compound, space group, case, method, remark, result
InGaAl2N4, P-42c, -, r²SCAN, -, calculated widest band gap in the vicinity of the Fermi level 2.550 eV; calculated electronic gap between occupied and empty levels 2.550 eV
Ac1 N4 P1 Zn2, I-42m, "C_N center, 1 in every 16 substituted", HSE06, "doubtful: a hybrid seldom loses a moment, so this one has probably kept a false state from its start", calculated widest band gap in the vicinity of the Fermi level 1.987 eV; calculated electronic gap between occupied and empty levels 0.000 eV; total spin magnetic moment of the cell 0.000 μB; maximum local spin moment 0.000 μB